First-principles data

HfGeSeTe3 in Cmc21, at 6 GPa
functional: rev-vdW-DF2
volume: 24.7 Å³/atom